DFT results

DFT (r2SCAN) run on CoOsO₄ (C2/m, monoclinic) finished: volume per atom = 9.5 Å³ per atom
DFT (r2SCAN) run on Ba₁₂SrO₆(O₂)₇ (I4/mmm, tetragonal) finished: volume per atom = 18.2 Å³ per atom